DFT results

According to r²SCAN, an In atom (bonded to 5 O at 2.09 to 2.19 Å) in amorphous ternary oxide containing indium and gallium in a mole ratio of 1 to 2 (defect-free, quenched sample 8) (remark: such values missed their lab check, which had only other elements; a learned potential made the glass) has a ¹¹⁵In quadrupolar coupling constant C_Q of 65 MHz and a η_Q of 0.35.

According to r²SCAN, Ir on the Zr site (Ir(Zr)) in monoclinic zirconium oxide [P2_1/c] (net spin 0 μB at charge -1 and 1 μB at charge -2) (remark: a lower electronic state was found; one charge is never the lowest (negative U); such values missed their lab check) has a ΔE_rel at q = -1, initial geometry q = -2 of 2.97 eV.

According to r2SCAN ΔSCF on HSE06 geometries, an Al atom (bonded to 3 N at 1.76 to 1.89 Å; 2.2 Å from the defect's centre; 1.1 Å into the Al0.25Ga0.75N from the interface at the N face (000-1) of Al0.25Ga0.75N) at an N vacancy (charge +1; 3.3 Å into the Al0.25Ga0.75N from the interface at the N face (000-1) of Al0.25Ga0.75N) in a stack of Si3N4 on the polar faces of Al0.25Ga0.75N (remark: atoms' shifts narrowly missed their lab check; one small model of the interface; the frozen core made Al's shifts 12% off in test molecules) has a ΔBE(Al 2p) vs. the interior average of defect-free Al0.25Ga0.75N of 0.90 eV.

According to r2SCAN ΔSCF, an In atom (neighbours O at 2.13, 2.15, 2.16, 2.16 and 2.22 Å; H at 2.01 Å; nearest metal In at 3.19 Å; 2.01 Å from the defect) at an O vacancy holding one H (charge -1; as H on metal; the missing O was bonded to 3 In; nearest metals In at 2.0 Å, In at 2.1 Å, In at 2.3 Å, In at 3.1 Å and In at 3.3 Å) in In-Ga-Zn oxide (amorphous, 4:1:1 metal atomic ratio) (remark: not checked against measurements; a learned potential made the glass; metals trap two of the electrons, and in HSE06 such forms are almost never as stable as charge +1; includes a lasting rearrangement of the glass; without the cell's charged background, about 0.2 eV higher per unit of positive charge) has an In 3d core-level binding energy shift relative to the In average in the defect-free film of -0.04 eV.